According to r²SCAN+rVV10, Pt(MeCp)Me3 adsorbed on Ru(0001), with a full layer of H in fcc hollows (0.99 intact molecules per nm²) (remark: not checked against measurements) has an E$_{ad}$ (negative values indicate attraction to the surface) of -0.73 eV.
According to rev-vdW-DF2//r²SCAN+rVV10, octafluorocyclobutane adsorbed on bare MgO(100) (0.71 intact molecules per nm²) (remark: not checked against measurements) has an E$_{ad}$ (negative values indicate attraction to the surface) of -0.34 eV.
According to r²SCAN+rVV10, MoO$_2$Cl$_2$ on mono-Cl-terminated Ge(100)-(2×1), both dimer atoms carrying one Cl each (0.78 intact molecules per nm²) (remark: not checked against measurements) has an E$_{ad}$ (negative values indicate attraction to the surface) of -0.42 eV.
According to RPBE//rev-vdW-DF2, Cl adatom on Si-terminated NiSi$_2$(111) (remark: the same calculation in rev-vdW-DF2 missed its lab check) has an adsorption energy, with more negative values meaning stronger binding of -3.21 eV and an E$_f$ (vs. HCl(g), H$_2$(g)) of -1.01 eV.